According to a mean-field microkinetic model on r2SCAN+rVV10//rev-vdW-DF2 (worse than guessing on published processes), AB-type thermal Ru ALD on Ru(0001) (A = Ru(dmpd)(EtCp), B = HCOOH) (doses: 10 Pa for 2 s then 100 Pa for 10 s, with 5 s purges, dmpd: 2,4-dimethylpentadienyl) (remark: this model missed its lab check; the model has no sink for the precursor's carbon, so any that stays limits growth; no growth of Ru, with solid C favoured; that may be false, as this functional puts deposition too far uphill) has a net growth per cycle (GPC) of Ru at 100 °C of 0.00 atoms/nm², a net growth per cycle (GPC) of Ru at 200 °C of 0.00 atoms/nm² and a net growth per cycle (GPC) of Ru at 300 °C of 0.00 atoms/nm².